According to r2SCAN+U, Gd₂FeSbO₇ (#74) has a cell volume per atom of 12.5 Å^3/atom. At the r2SCAN level, KAlTi₃O₈ (#8) shows a cell volume per atom of 11.3 Å^3/atom. According to r2SCAN, TlNd3Te2 (C2/m) has a cell volume per atom of 32.6 Å^3/atom. According to r2SCAN+rVV10, LaMgNi₃B (#191) has a cell volume per atom of 14.3 Å^3/atom. At the r2SCANh level, Mg₈Cd₃BeS₁₂ (#1) shows a cell volume per atom of 22.4 Å^3/atom. At the r2SCAN level, Rb₄Ca₃F₁₀ (#139) shows a cell volume per atom of 18.4 Å^3/atom. At the r2SCAN level, SrAl₂Ge₂O₈ (#15) shows a cell volume per atom of 14.5 Å^3/atom. According to r2SCAN+rVV10, Ge7WTe16 (I-4) has a cell volume per atom of 33.4 Å^3/atom.